Calculated properties

Task: estimate the PET-OMat-S (machine-learned potential) result for monoclinic Cu2CdSiS4 in Pc.
Answer: enthalpy of formation -0.5 eV/atom

Task: estimate the AM05 result for cubic H8PNF2 in F-43m.
Answer: ⟨ε∞⟩ 2.830, n∞ (orientational average) 1.682 and birefringence Δn (ne − no) 0.000